Hf4IrPd [P4/mcc], Ni substituting for Pd, 1 in 4 by r²SCAN → lattice constant a 6.469 Å, lattice constant c 5.559 Å, mean distance from the doped site to its 10 nearest neighbours 2.766 Å, change in volume per atom -1.042 %
Cd2SiO4 [Fddd], neutral Cd-on-Si antisite, 28-atom cell by rMS-RPBEl → net spin moment of the cell 2 μB, largest spin moment on one atom 0.288 μB
monoclinic Cu4ZnAl [C2/m, monoclinic], (010)-oriented surface, 3.5 Å film by GGA-PBEsol → work function 4.52 eV
tetragonal ordered CdS0.4Se0.6 [I-4m2, tetragonal], neutral cadmium vacancy (next to 4 Se), 30-atom cell, from the pure elements by r2SCAN+rVV10 → defect formation energy 3.95 eV
La2AgZn4Ge3 [P-4m2] by r²SCAN → lattice constant a 4.320 Å, lattice constant c 10.59 Å
orthorhombic Ta3N5 [Cmcm, orthorhombic], vanadium substituting for tantalum (site 2 of 2), 1 in 18 by HSE → computed widest gap near the Fermi level 2.146 eV, computed gap between filled and empty levels 2.146 eV
rhombohedral Fe2O3 [R-3c, rhombohedral], titanium substituting for iron, 1 in 16 by HSE → net spin moment of the cell 54 μB, largest spin moment on one atom 4.117 μB
LiSn3BiTe5 [R3m] by HSE → computed smallest direct gap 0.530 eV
KHO [P21/c], neutral Cu interstitial, 24-atom cell, from the pure elements by WC → defect formation energy 3.99 eV
monoclinic Ti3Rh2Pt2 [C2/m, monoclinic], (001)-oriented surface, 6.3 Å film by r²SCAN → surface energy 2.04 J/m²
monoclinic Cs2AcLaS4 [P2/m, monoclinic], neutral cesium vacancy (site 1 of 2), 32-atom cell, from the pure elements by r²SCAN → defect formation energy 3.94 eV
monoclinic In3GaSe2S2 [Pm, monoclinic], neutral antisite gallium on the indium sublattice (next to 1 In, 1 S and 2 Se), 32-atom cell by PBEsol+D3(BJ) → computed widest gap near the Fermi level 0.541 eV, computed gap between filled and empty levels 0.541 eV
rhombohedral KIO3 [R3, rhombohedral], neutral oxygen vacancy (site 3 of 4), 40-atom cell by WC → computed widest gap near the Fermi level 1.630 eV, computed gap between filled and empty levels 1.630 eV [experiment: undoped KIO3 (P1): optical gap 4.02 eV (single crystal, 298 K, optical absorption edge)]
ZrTa2AlC4 [P1] by MACE-MPA-0 (machine-learned potential) → elastic Debye temperature 594.8 K
Mg4ZrAg5 [P4/mmm], (110) surface, 8.9 Å film by HSE12s (remark: doubtful: it includes the strain energy of another functional's geometry) → surface energy 1.02 J/m²
rhombohedral PtAgBi2O6 [R3, rhombohedral], phosphorus substituting for oxygen (4-fold site), 1 in 18 by GGA-PBEsol → substitution energy 2.00 eV
orthorhombic V2O5 [Fdd2, orthorhombic], neutral interstitial hydrogen, 28-atom cell, O-rich by GGA-PBEsol → defect formation energy -0.19 eV
B19 TiPd [Pmma], (100) surface, 6.8 Å film by HSE12s → work function 4.00 eV
tetragonal NiCu8 [I4/mmm, tetragonal], (001)-oriented surface, 7.1 Å film by GGA-PBEsol → work function 4.75 eV
orthorhombic AgSnCrSe3 [Cmcm, orthorhombic], (010)-oriented surface, 7.2 Å film by r²SCAN → ionization potential 5.06 eV
rhombohedral NbV2C2 [R-3m, rhombohedral], (11-20)-oriented surface, 9.0 Å film by GGA-PBEsol → work function 3.74 eV
BaSbAs [P3m1], (11-20) surface, 12.0 Å film by GGA-PBEsol → surface energy 0.37 J/m²
TaMo4 [I4/mmm] by r²SCAN → lattice constant a 3.172 Å, lattice constant c 15.95 Å
orthorhombic Ti3S [Cmcm, orthorhombic], (110)-oriented surface, 9.4 Å film by r²SCAN → surface energy 2.19 J/m²